Calculated properties

* AlPtSr2(11-20) in R3m, 10.8 Å film: r²SCAN+SOC (remark: doubtful: it includes the strain energy of another functional's geometry) surface energy 0.7 J/m²
* Ga2PdRu(110) in P4/mmm, 4.3 Å film: PET-MAD-S 1.6 (machine-learned potential) surface energy 1.6 J/m²
* AgPd2W(110) in P4/mmm, 5.9 Å film: HSE12s (remark: doubtful: it includes the strain energy of another functional's geometry) surface energy 1.7 J/m²
* Ca5Mg4Y in P4/mmm, (101) surface, 11.4 Å film: HSE12s (remark: doubtful: it includes the strain energy of another functional's geometry) surface energy 0.7 J/m²
* Y3Mg2Ca(110) in P4/mmm, 5.3 Å film: DFT (r2SCAN) surface energy 0.9 J/m²
* Sr5CaZn4 in P4/mmm, (101) surface, 11.3 Å film: BEEF-vdW (remark: doubtful: it includes the strain energy of another functional's geometry) surface energy 0.6 J/m²
* Ga3Cs2(101) in I4/mmm, 5.8 Å film: DFT (PBEsol) surface energy 0.2 J/m²
* GaIr3Y2(10-10) in P6_3/mmc, 14.2 Å film: HISS (remark: doubtful: it includes the strain energy of another functional's geometry) surface energy 2.1 J/m²